compound; space group; method; result
SrCuTe2Se4; I-42m; r2SCAN+rVV10; "colour CIELAB (L*) 68; colour CIELAB (a*) 1; colour CIELAB (b*) 5; colour CIELAB (C*) 5"
Sr2SbO2Te2; C2/m; r2SCAN+rVV10; "quadrupole coupling size (Sb) 77.5 MHz; highest NQR line (Sb) 21.7 MHz; field gradient Vzz (O) 6.65 ×10²¹ V/m²; field gradient's asymmetry (O) 0.07; quadrupole coupling size (O) 4.11 MHz; highest NQR line (O) 1.23 MHz"